Calculated properties

* distrontium cerate [Pbam, no. 55], (100) facet, 9.1 Å thick film: DFT-PBEsol surface energy 1.1 J/m²
* Ta4CoSi [P4/mcc, no. 124], (101) facet, 5.8 Å thick film: DFT-PBEsol surface energy 3.0 J/m²
* thortveitite-type manganese pyroarsenate, (110) facet, 10.4 Å thick film: DFT-r2SCAN (remark: not the ground state) surface energy 0.5 J/m²
* perovskite-type cadmium metagermanate, (100) facet, 10.6 Å thick film: HSEsol+SOC (remark: doubtful: it includes the strain energy of another functional's geometry) surface energy 1.1 J/m²